Within HSE06, the cesium mercury indium fluoride CsHgInF6 [Imma] is found to have a theoretical E_gap of 3.96 eV.
Within HSE06, Tl2CuCl2F2 [Cmce] is found to have a theoretical E_gap of 2.58 eV.
Within r²SCAN, Ca3Gd2Sb3O14 [C2/m] is found to have a theoretical E_gap of 0.00 eV.
C3H7N2O4PS [P21/c] was studied in HSE06, where its theoretical E_gap equals 4.76 eV.
NiCo2Mn3(PO4)6 [P1] was studied in HSE06, where its theoretical E_gap equals 1.69 eV.
Within HSE06, Rb2Pa(IO3)6 [R-3] is found to have a theoretical E_gap of 1.88 eV.
Within r²SCAN, La2Y2Ag [I4/mmm] is found to have a theoretical E_gap of 0.00 eV.
the strontium indium arsenide Sr3In2As4 [Pnnm] was studied in HSE06, where its theoretical E_gap equals 0.80 eV.
Within r²SCAN+U+rVV10, the potassium thallium tungsten bromide K2TlWBr8 [P-1] is found to have a theoretical E_gap of 0.32 eV.
the lanthanum cerium actinium nitride LaCe2AcN4 [P2/m] was studied in HSE06, where its theoretical E_gap equals 0.00 eV.
Within r²SCAN, the Ba-Ag-Ga compound Ba2Ag5Ga4 [C2/m] is found to have a theoretical E_gap of 0.00 eV.
Within r²SCAN, the La-Y-Zr compound LaY2Zr [R3m] is found to have a theoretical E_gap of 0.00 eV.
the neodymium terbium chloride NdTbCl3 [C2/m] was studied in HSE06 (remark: 4f levels left out), where its theoretical E_gap equals 1.13 eV.
Hg2GeS4 [I-4] was studied in HSE06, where its theoretical E_gap equals 2.01 eV.
Y3TeO7 [Cmcm] was studied in r²SCAN, where its theoretical E_gap equals 0.00 eV.
Within r²SCAN+U, Li4Mn(BO3)2 [Pnnm] is found to have a theoretical E_gap of 3.92 eV.